Simulation summary

We ran DFT (PBEsol) on a freestanding sheet of ScTeCl (-1% uniaxial strain along a shortest lattice vector) and found that its computed bandgap energy is 2.0 eV.

We ran PET-MAD-S 1.6 (machine-learned potential) on Ti₂HfCN₂ (space group I4mm) and found that its bulk modulus is 244 GPa.